Simulation summary

clean Ge(100)-p(2×2) with buckled dimers, surface Ge atom (bonded to 3 Ge, and to In of the adsorbate; 0.3 Å below the adsorbate-free surface's top heavy atom; one of 2 alike) beside the adsorbed product of the step InMe2* → InMe* + Me* (earlier: InMe3 dissociates at its bond to Me), coverage 0.78 per nm² by HSE06 ΔSCF on r²SCAN+rVV10 geometries (remark: its lab check passed, but had no case like this; a 3p hole stands in for the 3d one; the product may have lower forms) => EB(Ge 3d5/2) (adsorbate-free surface E_vac = 0, calibrated to one experimental line) 33.56 eV, Ge 3d5/2 core-level shift with respect to the substrate line -0.26 eV
(100)-oriented Si0.5Ge0.5 with a bare surface (tilted dimers, p(2×2) superstructure), surface Ge atom (bonded to 2 Si and Ge, and to Si of the adsorbate; 0.4 Å below the adsorbate-free surface's top heavy atom) beside reacted Si2H6 (split into SiH3 (on Si) and SiH3 (on Ge)), coverage 0.82 per nm² by HSE06 ΔSCF on r²SCAN+rVV10 geometries (remark: its lab check passed, but had no case like this; one random arrangement of the alloy; a 3p hole stands in for the 3d one; other products may be lower) => EB(Ge 3d5/2) (adsorbate-free surface E_vac = 0, calibrated to one experimental line) 34.08 eV, Ge 3d5/2 core-level shift with respect to the substrate line 0.14 eV
monoclinic HfO2(-111) hydroxylated to 2.3 bridged and 2.3 terminal OH groups/nm², Ge atom (in Cl3Ge; bonded to 3 Cl, and to 3 O of the surface) of reacted GeCl4 (split into Cl3Ge (on Hf and O) and Cl (on Hf)), coverage 0.76 per nm² by HSE06 ΔSCF on r²SCAN+rVV10 geometries (remark: its lab check passed, but had no case like this; a 3p hole stands in for the 3d one; other products may be lower) => EB(Ge 3d5/2) (adsorbate-free surface E_vac = 0, calibrated to one experimental line) 36.99 eV